* Nb5Ni (space group Cmmm), +1% uniaxial strain along [001]: GGA-PBEsol average DOS within approximately ±0.2 eV of the Fermi level 0.991 states/eV per atom, strain energy 0.791 meV/atom, uniaxial stress (tension positive) 1.750 GPa
* NbTi2Te6 (space group #12): DFT-LDA average DOS within approximately ±0.2 eV of the Fermi level 0.671 states/eV per atom
* Ni2InBi3 (space group Amm2): r²SCAN average DOS within approximately ±0.2 eV of the Fermi level 0.573 states/eV per atom
* TlGaSTe (space group #156), biaxial ε_∥ = +3%, (0001) plane: vdW-DF3-opt1 average DOS within approximately ±0.2 eV of the Fermi level 0.106 states/eV per atom, strain energy 8.556 meV/atom, average in-plane normal stress (+ tensile, − compressive) 1.654 GPa
* D022 NbAl3, biaxial ε_∥ = +1%, (110) plane: LDA (VWN) average DOS within approximately ±0.2 eV of the Fermi level 0.169 states/eV per atom, average Fermi velocity 2.863 10⁵ m/s
* Au2Cu3 (space group #166), lattice parameters set to Au2Ag3 values: GGA-PBEsol average DOS within approximately ±0.2 eV of the Fermi level 0.327 states/eV per atom
* Hf4Ti2SiGe3 (space group #38): DFT-LDA average DOS within approximately ±0.2 eV of the Fermi level 0.893 states/eV per atom
* MnS2 (space group #186), -3.6% (0001) biaxial strain, out-of-plane dimension fixed: rev-vdW-DF2 average DOS within approximately ±0.2 eV of the Fermi level 0.553 states/eV per atom, spin polarisation of the electronic states near the Fermi level -12.11 %, maximum local spin moment 2.492 Bohr magnetons, MAE (positive for easy axis) -0.061 meV/atom, MAE per unit volume (positive for easy-axis anisotropy) -0.608 MJ/m³, orbital magnetic moment μ_L of the most magnetic species -0.001 Bohr magnetons [expt.: unstrained MnS2 (pyrite, Pa-3): ordered moment = 5 μB (for Mn)]
* MgZnSi (space group #194): GGA-PBEsol average DOS within approximately ±0.2 eV of the Fermi level 0.204 states/eV per atom, Hill shear modulus 26.49 GPa, VRH Young's modulus 69.69 GPa, c11 151.1 GPa, c12 70.27 GPa, c13 38.87 GPa
* cubic Laves phase YCo2, biaxial ε_∥ = +1.6%, (111) plane: mBEEF average DOS within approximately ±0.2 eV of the Fermi level 0.744 states/eV per atom, spin polarisation of the electronic states near the Fermi level -55.89 %, maximum local spin moment 1.300 Bohr magnetons
* Fe2Co3PtNi2 (space group #65): HISS average DOS within approximately ±0.2 eV of the Fermi level 0.287 states/eV per atom, spin polarisation of the electronic states near the Fermi level -48.19 %, maximum local spin moment 3.323 Bohr magnetons
* Hf4Ru3Zn (space group #123): GGA-PBEsol average DOS within approximately ±0.2 eV of the Fermi level 0.275 states/eV per atom, Hill shear modulus 89.56 GPa, VRH Young's modulus 231.1 GPa, c11 333.6 GPa, c12 115.3 GPa, c13 122.7 GPa